Simulation summary

Calculations on acid hydrolysis of the Si–O bond in the SiO2 cluster model Si(OSiH3)F2-OSiH3 by aqueous H3O⁺ (4 additional explicit water molecules, 1 M etchant, associative mechanism) with B3LYP-D4/C-PCM (remark: this method missed its lab check; probably too high, as the hydronium must stay beside the bond) yield a G(top) − G(bottom) at 25 °C for the two points that set the ωB97M-V barrier of 67.7 kJ/mol.
Calculations on the aqueous oxidation of the Si-Si bond of Si(SiH3)F2-SiH3 (a cluster model of silicon) by H2O2 (no further explicit waters, etchant at 1 mol/L, one-step oxidation) with B3LYP-D4/C-PCM (remark: this method missed its lab check; a closed shell was kept, though an open one is lower) yield a G(top) − G(bottom) at 25 °C for the two points that set the ωB97M-V barrier of 111.9 kJ/mol.
With B3LYP-D4/C-PCM, we obtain for the aqueous cleavage of the Si-C bond of Si(OH)3-CH2Si(OH)3 (a cluster model of SiC or SiCO) by acid hydrolysis with H3O⁺ (3 further explicit waters, etchant at 1 mol/L, dissociative path) (remark: this method missed its lab check; probably too high, as the hydronium must stay beside the bond) a G(top) − G(bottom) at 25 °C for the two points that set the ωB97M-V barrier of 158.6 kJ/mol.
Calculations on the aqueous cleavage of the Si-H bond of SiH2(CH3)-H (a cluster model of hydrogen-rich SiC or SiCO) by water (microsolvated by 3 additional waters, in pure water, direct adduct-free channel) with B3LYP-D4/C-PCM (remark: this method missed its lab check) yield a G(top) − G(bottom) at 25 °C for the two points that set the ωB97M-V barrier of 150.9 kJ/mol.